MgF2 (magnesium fluoride) (Pa-3), (201) surface by DFT-r2SCAN -> γ_surf 0.85 J/m^2
TlHf2ZrS6 (C2/m) by DFT-r2SCAN -> theoretical density 5.22 g/cc, decomposition energy (negative if stable) -5 meV/atom, cohesive energy 5.47 eV/atom, density of states at the Fermi energy 0.31 per eV per atom
Re5Si3 (I4/mcm) by DFT-r2SCAN -> formation energy from the elements -0.11 eV/atom; vs measured: formation enthalpy -157.3 kJ/mol (tetragonal, 298 K, uncertainty 62.8 kJ/mol)
Sr3Ca5Hf4O16 (C2) by DFT-r2SCAN -> V/N 15.4 Å3/atom